DFT results

According to ωB97M-V/SMD//B3LYP-D4, the aqueous Si–Ge oxidation reaction between H2O2 and the Si(OH)3–GeH3 molecular cluster model of SiGe (with 3 extra water molecules treated explicitly, 1 mol L⁻¹ etchant, oxidation via a multistep mechanism) (remark: this method missed its lab check; in ωB97M-V/SMD it lies below a neighboring minimum, so is no barrier from that side) has a ΔG at 25 °C from the separated reactants to the first transition state (Si–O bond formation with hydrogen transfer) of 68.8 kJ/mol.

According to RPBE ΔSCF on r²SCAN+rVV10 geometries, a Cl atom (bonded to Zr; accepting an H bond from O; one of 4 alike) of intact adsorbed ZrCl4 on TiN(111) with a complete O monolayer at the would-be N positions and 1/3 ML of H bound to O (adsorbate coverage of 1.08 per nm²) (remark: its lab check passed, but had no case like this; an idealized termination) has a Cl 2p3/2 binding energy (referenced to the Fermi level, calibrated to one measured line) of 198.53 eV.

According to HSE06, a vacant Ge site (VGe) in rutile germanium dioxide (charge 0, spin 1, about Cs symmetry, nucleus: O with 2 Ge at 1.78 Å, 2.21 Å from the atom with the most spin, mean of 2 alike) (remark: a lower, rearranged state exists; the state is in doubt; the ground state is unsure) has an isotropic hyperfine interaction with the oxygen-17 nucleus of -27.3 MHz, an anisotropic part b of the ¹⁷O hyperfine interaction (A∥ = a_iso + 2b) of -6.74 MHz, an oxygen-17 quadrupole coupling constant (QCC) of 6.85 MHz, an EFG asymmetry parameter η of 0.88, a local spin population from Voronoi analysis of 0.084 electrons and a PAW-sphere s spin population of the atom of 0.007 electrons.

According to r²SCAN on r²SCAN+rVV10 geometries, a surface O atom (bonded to 3 La, and to Hf of the adsorbate; 0.9 Å below the adsorbate-free surface's top heavy atom) beside the adsorbed product of the step O-H* + HfCl4 → O-HfCl3* + HCl on La2O3(0001) (hexagonal, hydroxylated, 10.0 OH/nm²) (adsorbate coverage of 0.83 per nm²) (remark: one of several forms of this termination; the surface is metastable, as it has a lower form; the product may have lower forms) has an atoms-in-molecules (AIM) charge on O in the ground state of -1.30 e.

At the scalar-relativistic r²SCAN level, a two-atom system of uncharged Tc and Cd in free space (lowest electronic state identified) shows a HOMO energy at 2.4 Å of -3.91 eV and a HOMO energy at 2.6 Å of -3.70 eV.

According to B3LYP-D4/C-PCM, the first transition state in the aqueous cleavage of the Si-O bond of Si(OSiH3)2F-OSiH3 (a cluster model of SiO2) by OH⁻ with N(CH3)4⁺ (3 further explicit waters, etchant at 1 mol/L, its parts already together, associative path; at this point: Si-O forms) has a Si–O(leaving group) distance of 1.601 Å, an imaginary frequency magnitude of 82 cm⁻¹, a length of the forming Si–O bond of 3.518 Å and a ∠(incoming group···central atom–leaving group) of 72 degrees.

At the r2SCAN level, wurtzite Al0.75Sc0.25N doped with 8.33% B on the cation sites ((0001) film, equibiaxial strain -1%, one SQS realization, cell contents Al32Sc12B4N48) (remark: not checked against measurements) shows a vL along c at constant D of 9.56 km/s.

At the CCSD(T)//ωB97X-D3(BJ) level, the BCl(NH3) + Cl⁻ channel of DEA to gaseous BCl2(NH3) (remark: not checked against measurements) shows a thermochemical threshold at 0 K of 0.68 eV.

At the PBE0-D3(BJ)//ωB97X-D3(BJ) level, the process e⁻ + NbCl5(PH3) → NbCl5⁻ + PH3 (DEA, gas phase) (remark: not checked against measurements) shows a thermochemical threshold at 0 K of -2.53 eV.

At the transition-state theory on r²SCAN+rVV10 level, a single Rh adatom on monolayer MoS2 (remark: this method missed its lab check on barriers) shows a jump rate per path along the easiest diffusion direction at 25 °C of 0.47 s⁻¹, a jump rate per path along the easiest diffusion direction at 100 °C of 200 s⁻¹, a jump rate per path along the easiest diffusion direction at 250 °C of 190000 s⁻¹ and a jump rate per path along the easiest diffusion direction at 400 °C of 8.9e+06 s⁻¹.

According to rev-vdW-DF2, the reaction RuSi(s) + SiH2Cl2(g) → 1/2 Ru2Si3(s) + 1/2 SiCl4(g) + H2(g) (remark: not checked against measurements) has an electronic contribution to the reaction energy of -0.40 eV, a ΔG at 200 °C with each gas at 1 bar of -0.57 eV, a ΔG at 300 °C with each gas at 1 bar of -0.59 eV and a ΔG at 400 °C with each gas at 1 bar of -0.62 eV.

According to r²SCAN on r²SCAN+rVV10 geometries, an O atom (in Cl3HMoO; bonded to H and Mo; accepting an H bond from O) of the adsorbed product of the step O-MoCl4* + H2O → O-MoCl3(OH)* + HCl (earlier: MoCl5 binds at O-H and loses Cl as HCl) on surface-hydroxylated (0001) α-Al2O3 (areal density of bridging OH = 15.3 nm⁻²) (adsorbate coverage of 0.73 per nm²) (remark: the product may have lower forms) has an atoms-in-molecules (AIM) charge on O in the ground state of -1.13 e, an atoms-in-molecules (AIM) charge on O with the core vacancy present and its charge counted of -0.78 e and a Bader electrons gained by the adsorbate upon core-hole creation (overestimates the charge transfer) of 0.20.

At the HSE06 level, a vacancy of O next to a vacancy of O in HfZrO4 in Pc (polar orthorhombic phase, Hf and Zr in alternate (001) planes, charge -1, spin 1/2, on the O site with 2 Hf and 2 Zr at a mean 2.19 Å and the O site with 2 Hf and 2 Zr at a mean 2.19 Å, about C1 symmetry, nucleus: Zr with 6 O at 2.09 to 2.33 Å, 3.44 Å from the atom with the most spin) (remark: hardly checked against measurements for such a metal; this charge is never the stable one; the orbital term is left out, and may be large; the isotropic part lacks core polarization) shows a ⁹¹Zr dipolar hyperfine term T (A∥ = a_iso + 2T) of 1.77 MHz.

According to r2SCAN, an O atom (bonded to 2 In and 1 Zn; to 3 In and 1 Zn without the defect; 3.27 Å from the defect) at an O vacancy (charge +2; the missing O was bonded to 1 In, 1 Ga and 1 Zn; nearest metals Zn at 2.4 Å, Ga at 2.7 Å, In at 2.8 Å, Zn at 3.2 Å and Zn at 3.3 Å) in amorphous oxide with a metal composition of In:Ga:Zn = 5:1:6 (remark: not checked against measurements; a learned potential made the glass; without the cell's charged background, about 0.2 eV higher per unit of positive charge; with the core hole its sign may differ) has an initial-state O 1s core-level binding energy shift relative to the O average in the defect-free film of -0.84 eV and an initial-state chemical shift of the O 1s XPS binding energy from the same atom's defect-free value of -0.36 eV.

At the transition-state theory on HSE06-D3(BJ)//r²SCAN+rVV10 level, the reaction toluidine → toluidine* (which only swaps a proton with the surface; toluidine = p-toluidine) on amorphous HfO2 with 6.7×10¹⁴ OH/cm² (1.19 nm² supercell, gas pressure 10 Pa) (remark: r2SCAN+rVV10 missed its lab check on sticking probabilities; one patch of a glass that a learned potential made; other bonds change too; the product can fall back, so it assumes a further step that takes 1 s; the step only swaps a proton, and leaves the molecule whole) shows a log10(r_net / s⁻¹) per site at 150 °C, competing reactions neglected of -0.8, a log10(r_net / s⁻¹) per site at 250 °C, competing reactions neglected of -0.1, a log10(r_net / s⁻¹) per site at 350 °C, competing reactions neglected of -1.8 and a log10(r_net / s⁻¹) per site at 450 °C, competing reactions neglected of -3.5.

According to r²SCAN-D4//ωB97X-D3(BJ), the Ir + NH3 dissociation channel of the isolated Ir(NH3) molecule (remark: not checked against measurements) has a bond cleavage energy at 0 K of 1.03 eV.

At the transition-state theory on optB88-vdW//r²SCAN+rVV10 level, the reaction MoCl4* + H2 → MoHCl3* + HCl on amorphous SiO2 with 4.1 OH per nm², carrying the product of O-H* + MoCl5 → O-MoCl4* + HCl (1.45 nm² cell, gas at 10 Pa) (remark: not checked against measurements; from a constrained structure, not a true saddle; one patch of a glass that a learned potential made; the precursor's own reaction is doubtful; the slab has a lower form; with estimated vibrations) shows a log10 γ (γ = reaction probability per collision) at 250 °C of -11.2.

At the LAK level, Tl5Ca3 in Cmcm, #63 (relaxed using the r2SCAN functional, b the shortest axis and c the longest) shows a product of bulk resistivity and electron mean free path for current along a, with constant mean free path of 26.5 ×10⁻¹⁶ Ω m², a b-axis ρ₀λ figure of merit in the constant-mean-free-path approximation of 29.3 ×10⁻¹⁶ Ω m², a resistivity–mean free path product for transport along c, constant-λ approximation of 25.0 ×10⁻¹⁶ Ω m² and a ρλ (constant λ, from direction-averaged σ) of 26.8 ×10⁻¹⁶ Ω m².

At the transition-state theory on ωB97M-V//PBE0-D3(BJ) level, the gas-phase reaction Cr(iPr-amd)3 + H2O → Cr(OH)(iPr-amd)2 + HiPr-amd (iPr-amd: N,N'-diisopropylacetamidinato) (remark: not checked against measurements; the saddle lies below the separated products; the barrier from the reactants' complex may be much higher) shows a base-10 logarithm of the per-molecule reaction rate in s⁻¹ at 200 °C and p(co-reactant) = 100 Pa of -5.6, a base-10 logarithm of the per-molecule reaction rate in s⁻¹ at 300 °C and p(co-reactant) = 100 Pa of -4.4 and a base-10 logarithm of the per-molecule reaction rate in s⁻¹ at 400 °C and p(co-reactant) = 100 Pa of -3.4.

At the transition-state theory on HSE06-D3(BJ)//r²SCAN+rVV10 level, SnCl4 adsorbed on clean p(2×2)-reconstructed Si(100) surface with asymmetric dimers (1.18 nm² supercell, gas pressure 10 Pa) (remark: not checked against measurements; a lower, reacted state exists) shows a log10(θ) at adsorption-desorption equilibrium for the intact molecule, 250 °C, reactions ignored of -6.5.

At the r2SCAN level, N on O's site in amorphous In-Ga-Zn oxide (In:Ga:Zn = 1:2:1) (at an O site originally bonded to Ga at 1.84 Å, Zn at 1.88 Å, Ga at 1.88 Å) (remark: a learned potential made the glass; not checked against measurements, and a related check on crystals missed; one site in one model; may include the glass's own relaxation) shows a transition level (+/-) above Ev of 1.35 eV.

According to r²SCAN with semicore states, an O atom (bonded to 1 In, 2 Ga and 1 Zn at 1.89 to 2.24 Å) in low-density a-InGaZnO4 model with ρ = 5.53 g·cm⁻³ (non-defective cell, melt-quench realization 8) (remark: such values missed their lab check; a learned potential made the glass) has a ¹⁷O quadrupolar coupling constant C_Q of -3.28 MHz.

At the RPBE on r²SCAN+rVV10 geometries level, the Pt(001)/wz-Al0.67Sc0.33N(0001)/Pt(001) heterostructure under short-circuit conditions (thickness 8 cation planes, cation-ordered alloy (zigzag chains of the less abundant cation), fcc-Pt strained in plane to the ferroelectric, atomically sharp interfaces, monodomain) (remark: the same calculation in HSE06 missed its lab check; the electrode is strained by up to 5.8%) shows a conduction-band offset from the electrode Fermi level (P away from the interface) of 1.61 eV, an electron Schottky barrier height with polarization pointing toward the interface of 1.80 eV, a Schottky barrier for holes ΦBp (P away from the contact) of 1.23 eV and a hole injection barrier at the electrode to which the polarization points of 1.05 eV.

At the r²SCAN+rVV10 level, ZrO2:Y,Ta (6.25 and 6.25 cat%, respectively) in the monoclinic P21/c phase (unstressed, disorder represented by a single Zr28Y2Ta2O64 quasirandom cell) (remark: not checked against measurements) shows a B_VRH of 163 GPa and a VRH shear modulus of 91 GPa.